Calculated properties

| crystal | space group | system | measured | functional | remark | result |
|---|---|---|---|---|---|---|
| h-ScN | P63/mmc | - | ScN (rock-salt, Fm-3m): smallest direct gap = 2.1 eV | PBEsol | - | calculated minimum vertical band gap 1.044 eV |
| K3Re2OBr10 | #139 | uniaxially strained by -3% along [001] | - | PBEsol | - | average transverse strain 1.373 % |
| antimony(III) telluride (Sb2Te3) | #62 | +3% biaxial (100) strain at constant perpendicular cell length | unstrained Sb2Te3 (R-3m): hole mass = 0.34 m_e (lower valence band, pocket principal axis m2) | PBE+D3(BJ) | doubtful | orientationally averaged effective hole mass (harmonic average) 0.411 m₀ |
| ordered Sn0.125Ge0.875 | #25 | - | - | GFN1-xTB (tight binding) | - | volume 25 Å3/atom |